First-principles data

Compound	Symmetry	Case	Theory	Remark	Surface energy γ [J m⁻²]
Bi4Te2Se(11-20) slab	No. 166	6.6 Å thick layer	SevenNet-0 (machine-learned potential)	-	0.23
YSc2In2N5(100) slab	No. 12	18.7 Å thick layer	GGA-PBEsol	-	2.28
scandium oxide(0001) slab	No. 164	5.5 Å thick layer	PET-OMat-S+D3(BJ) (machine-learned potential)	-	0.82
LaAuAl3	I4mm	(100) surface, 4.4 Å film	GGA-PBE	-	1.19
fluorite-type purple plague(111) slab	-	3.5 Å thick layer	WC	doubtful: it includes the strain energy of another functional's geometry	0.98
dinickel boride(101) slab	No. 140	8.1 Å thick layer	SevenNet-0 (machine-learned potential)	-	1.96
KLaTi2O6(100) slab	No. 121	11.1 Å thick layer	SevenNet-l3i5 (machine-learned potential)	-	0.72
ordered CdS0.8Se0.2(100) slab	No. 44	8.3 Å thick layer	MACE-MPA-0 (machine-learned potential)	-	0.30